Computed values

intermetallic HfCoNiGa (F-43m, #216), Al_Ga center, site fraction 1/8
functional: r²SCAN
substitution energy: -0.37 eV

MgTiNi (P4/nmm)
functional: TM
density of states within about 0.2 eV of the Fermi level: 0.871 states/eV per atom

CaGa4O7 (calcium gallium oxide) (C2/c, #15), Sn_Ga center (site 1 of 2), site fraction 1/8
functional: optB88-vdW
remark: doubtful: it includes the strain energy of another functional's geometry
substitution energy: 2.32 eV

Y2CI2, Hf substituting for Y in a sheet, 1 in 14
functional: HSE06
remark: doubtful: it includes the strain energy of another functional's geometry
substitution energy: 0.51 eV